First-principles data

r²SCAN gives Ga2MnV in No. 216 (remark: doubtful: a missing or small moment may come from starting with too little spin, or none; without LO-TO splitting) a highest Γ-point phonon frequency of 264 cm-1.
r²SCAN predicts that PbZnCuAgSe4 in No. 82 (remark: without LO-TO splitting) has a highest Γ-point phonon frequency of 203 cm-1.
PET-OMAD-S (machine-learned potential) gives VMoSi2 in No. 10 (remark: without LO-TO splitting) a highest Γ-point phonon frequency of 411 cm-1.
PBEsol predicts that Al5As2Sb3 in No. 119 ((001) plane strained biaxially by +1%) (remark: without LO-TO splitting) has a highest Γ-point phonon frequency of 346 cm-1.